| Compound | Symmetry | Theory | Result |
|---|---|---|---|
| orthorhombic NbS$_3$ | #63 | HSE06+D3(BJ) | density of states within about 0.2 eV of the Fermi energy 0.217 states/eV per atom |
| monoclinic PdAg | #11 | r²SCAN | density of states within about 0.2 eV of the Fermi energy 0.414 states/eV per atom; mean Fermi velocity ⟨v$_F$⟩ 6.014 10⁵ m/s; isotropic shear modulus μ (Hill approximation) 40.81 GPa; aggregate Young's modulus Y (VRH) 111.5 GPa; VRH Poisson's ratio 0.366; longitudinal wave velocity of the polycrystalline aggregate 4.168 km/s |